Calculated properties

Crystal; Space group; System; Theory; Remark; Result
Pt5AgCu3Al3; P2/m; Au substituting for Pt (next to 2 Ag, 4 Al, 4 Cu and 2 Pt), 10% Au; PBE; -; electronic density of states near the Fermi level (within about 0.4 eV) 0.252 states/eV per atom
AgAuMg2; P4/mmm, No. 123; -; r²SCAN; -; electronic density of states near the Fermi level (within about 0.4 eV) 0.276 states/eV per atom
AgInLi2; F-43m, No. 216; neutral Ag vacancy, 32 atoms/cell; rev-vdW-DF2; -; electronic density of states near the Fermi level (within about 0.4 eV) 0.336 states/eV per atom
CrMnO4; Cmmm; neutral O vacancy (next to 1 Cr and 2 Mn), 24-atom cell; PBEsol; -; "electronic density of states near the Fermi level (within about 0.4 eV) 0.435 states/eV per atom; spin polarization P close to the Fermi level -52.36 %; net μ_spin per cell 3.852 μ_B; max. atomic spin moment ms 2.275 μ_B"
δ-H2Ti; Fm-3m, No. 225; neutral interstitial N, 48 atoms/cell; r²SCAN; -; electronic density of states near the Fermi level (within about 0.4 eV) 0.421 states/eV per atom
BaBiPbS6Sb; Cm, No. 8; -; PBE; -; electronic density of states near the Fermi level (within about 0.4 eV) 0.260 states/eV per atom
In3PbPd12; Im-3m, No. 229; -; r²SCAN; doubtful; electronic density of states near the Fermi level (within about 0.4 eV) 0.572 states/eV per atom
MgO4Ti2; I41/amd, No. 141; -; GFN1-xTB (tight binding); -; electronic density of states near the Fermi level (within about 0.4 eV) 0.944 states/eV per atom
Ag3In; P-6m2, No. 187; Au substituting for Ag (next to 9 Ag and 3 In), 16.7% Au doping; PBEsol; doubtful; electronic density of states near the Fermi level (within about 0.4 eV) 0.295 states/eV per atom
CGeSi6; P3m1, No. 156; As substituting for Ge, 1-in-4 replacement; GFN1-xTB (tight binding); -; electronic density of states near the Fermi level (within about 0.4 eV) 0.144 states/eV per atom
As2GaIn3N2; Pm, No. 6; -; PBE; -; electronic density of states near the Fermi level (within about 0.4 eV) 0.125 states/eV per atom
BaMn2Sb2; I4/mmm; Mo substituting for Mn, 25% Mo; PBE; not the ground state; "electronic density of states near the Fermi level (within about 0.4 eV) 0.684 states/eV per atom; spin polarization P close to the Fermi level -22.32 %; net μ_spin per cell 9.915 μ_B; max. atomic spin moment ms 3.502 μ_B"
rutile O2V; -; neutral interstitial Li, 24 atoms/cell; r²SCAN; -; "electronic density of states near the Fermi level (within about 0.4 eV) 0.402 states/eV per atom; spin polarization P close to the Fermi level 99.61 %; net μ_spin per cell 9 μ_B; max. atomic spin moment ms 1.002 μ_B"
YIn3N4; Pm-3m; -; r²SCAN; -; electronic density of states near the Fermi level (within about 0.4 eV) 0.009 states/eV per atom
Si9C; R3m; neutral Si vacancy (site 3 of 9), 40-atom cell; PBE; -; electronic density of states near the Fermi level (within about 0.4 eV) 0.125 states/eV per atom
face-centered cubic Mg; -; -; PBEsol; -; electronic density of states near the Fermi level (within about 0.4 eV) 0.461 states/eV per atom
CoNiSi4; Imma; neutral Co-on-Ni antisite (site 1 of 2), 24-atom cell; PBEsol; -; electronic density of states near the Fermi level (within about 0.4 eV) 0.235 states/eV per atom
Au2Ga2In; P63/mmc, No. 194; neutral In vacancy, 30 atoms/cell; AM05; -; electronic density of states near the Fermi level (within about 0.4 eV) 0.363 states/eV per atom
ordered Hf0.5Zr0.5N; P-6m2, No. 187; C substituting for N, 25% C doping; PBEsol; -; electronic density of states near the Fermi level (within about 0.4 eV) 0.258 states/eV per atom
NbMoS4; P-6m2; -; r2SCAN+rVV10; -; electronic density of states near the Fermi level (within about 0.4 eV) 0.353 states/eV per atom
CuPd2PAs; Pmm2; -; PBE; -; "electronic density of states near the Fermi level (within about 0.4 eV) 0.598 states/eV per atom; ΔH_mix relative to Cu3PAs (Pmm2) and Pd3PAs (Pmm2) 7.702 meV/atom"
Ge3Si5Sn6; Cm, No. 8; Sb substituting for Sn (site 2 of 6), 16.7% Sb doping; PBE; -; electronic density of states near the Fermi level (within about 0.4 eV) 0.249 states/eV per atom
Ta2WMoP4; Cm; As substituting for P (next to 2 Mo and 4 Ta), 8.33% As; r2SCAN+rVV10; -; electronic density of states near the Fermi level (within about 0.4 eV) 0.398 states/eV per atom
BiCuOTe; P4/nmm, No. 129; neutral antisite Bi on the Te sublattice, 32 atoms/cell; TPSS; doubtful: the average over energy may be far from the value at the Fermi level itself, and can even change the other way; electronic density of states near the Fermi level (within about 0.4 eV) 0.166 states/eV per atom
CHf4N3; Cmmm, No. 65; Ti substituting for Hf (next to 2 C and 4 N), 1-in-16 replacement; r²SCAN; -; electronic density of states near the Fermi level (within about 0.4 eV) 0.255 states/eV per atom
B2 MgTl; Pm-3m; Sn substituting for Tl, 25% Sn; r2SCAN+D3(BJ); -; electronic density of states near the Fermi level (within about 0.4 eV) 0.380 states/eV per atom
Ge2Sn; P3m1, No. 156; -; PBEsol; -; electronic density of states near the Fermi level (within about 0.4 eV) 0.091 states/eV per atom
Co2Cu; P-3m1, No. 164; Fe substituting for Co (site 1 of 4), 12.5% Fe doping; r²SCAN; -; "electronic density of states near the Fermi level (within about 0.4 eV) 0.658 states/eV per atom; spin polarization P close to the Fermi level -59.30 %; net μ_spin per cell 15.25 μ_B; max. atomic spin moment ms 2.816 μ_B"
C3NZr4; R-3m, No. 166; neutral C vacancy (site 2 of 2), 32 atoms/cell; LDA; -; electronic density of states near the Fermi level (within about 0.4 eV) 0.243 states/eV per atom
AlMnNi2; P4/mmm, No. 123; -; WC; -; "electronic density of states near the Fermi level (within about 0.4 eV) 0.585 states/eV per atom; spin polarization P close to the Fermi level -35.38 %; max. atomic spin moment ms 3.198 μ_B"
InIr3; Pm-3m, No. 221; Cd substituting for In, 1-in-8 replacement; BLYP; -; electronic density of states near the Fermi level (within about 0.4 eV) 1.000 states/eV per atom
Mo2O9Re; P-3m1, No. 164; -; r²SCAN; -; electronic density of states near the Fermi level (within about 0.4 eV) 0.135 states/eV per atom